Within transition-state theory on optB88-vdW//r2SCAN+rVV10 (no better than guessing on published processes), the initial uptake of tetrakis(dimethylamido)hafnium with no inhibitor on bare W(110) vs. AlN(0001) with every outermost Al atom capped, NH2:NH3 = 3:1 (precursor pressure of 10 Pa) (remark: r2SCAN+rVV10 missed its lab check on sticking probabilities; first steps on ideal surfaces, not a film's selectivity; this approach missed its lab check on selectivity; uptake on W(110) may be too high) is found to have a log10 of the uptake rate on W(110) over that on AlN (150 °C) of 7.1, a log10 of the uptake rate on W(110) over that on AlN (250 °C) of 7.3 and a log10 of the uptake rate on W(110) over that on AlN (350 °C) of 7.4.